Simulation summary

| Formula | Space group | System | Theory | Remark | Highest zone-center phonon [cm⁻¹] |
|---|---|---|---|---|---|
| Zr3Rh2PdAl3 | P-62m | - | GGA-PBEsol | without LO-TO splitting | 331 |
| AlB4N5 | I-4m2 | uniaxial [110] strain of -1% | r²SCAN | without LO-TO splitting | 1219 |
| c-trizirconium tetranitride | I-43d | (001) biaxial strain, ε = -1% | GGA-PBEsol | without LO-TO splitting | 662 |
| AgBiF4 | I41/amd | +0.8% biaxial strain in the (001) plane | PET-MAD-S 1.6 (machine-learned potential) | without LO-TO splitting | 419 |